1. LiScTaCoCu2Al3 (Pm, monoclinic), (001) plane strained biaxially by +1.6%, remaining dimensions unchanged: hybrid DFT (HSE06) DOS within ~0.2 eV of EF 0.468 states/eV per atom, E_strain 5.387 meV atom⁻¹, ⟨σ∥⟩ (tension positive) 3.435 GPa
2. SrLa3Te4 (Cmmm, orthorhombic): hybrid DFT (HSE06) DOS within ~0.2 eV of EF 0.451 states/eV per atom
3. Mg2PtAl (P6_3/mmc, hexagonal): OFR2 DOS within ~0.2 eV of EF 0.281 states/eV per atom
4. SrAg3 (Pmmn, orthorhombic): DFT (PBEsol) DOS within ~0.2 eV of EF 0.367 states/eV per atom, G_VRH 17.56 GPa, Young's modulus (Voigt–Reuss–Hill average) 46.16 GPa, structural energy difference relative to the R-3m form -5.25 meV atom⁻¹, Poisson's ratio from the Hill-averaged bulk and shear moduli 0.314, polycrystalline longitudinal sound velocity 2.978 km/s